Task: estimate the r²SCAN+D3(BJ) result for CaGa2Bi2O7 [R32, #155].
Answer: electron band mass 0.91 m0

Task: estimate the DFT (r2SCAN) result for ScZrRuPt [F-43m, #216] (+2% (001) biaxial strain, out-of-plane dimension fixed) (remark: without LO-TO splitting).
Answer: highest optical phonon frequency at Γ 238 cm⁻¹

Q: What does hybrid DFT (HSE06) give for MoC [Cmcm, #63] (at 8 gigapascals)?
A: The calculated E_gap is 0.0 eV.
As measured, MoC (phase not stated) at ambient pressure has a band gap of 0 eV (a metal, no gap).

Task: estimate the DFT (r2SCAN) result for SrMgCu2Si2 [P-3m1] (on the lattice of SrMgPt2Si2).
Answer: D(E) averaged from about 0.2 eV below to about 0.2 eV above EF 0.407 states/eV per atom, isotropically averaged Drude plasma energy 4.616 eV, free-carrier plasma energy in the ab plane 4.918 eV, Drude plasma energy ħω_p along the c axis 3.943 eV, mean ρ0 × λ over crystal directions 14.98 10⁻¹⁶ Ω m² and ρλ perpendicular to the c-axis 13.60 10⁻¹⁶ Ω m²